At the DFT-r2SCAN level, TaVSn [Imma] (on the lattice of TaVGa) (remark: without LO-TO splitting) shows a maximum zone-center phonon frequency (no LO-TO splitting) of 495 cm⁻¹.
According to rVV10, BeMgSn$_2$Sb$_4$ [I$\bar{4}$2m] (remark: without LO-TO splitting) has a maximum zone-center phonon frequency (no LO-TO splitting) of 438 cm⁻¹.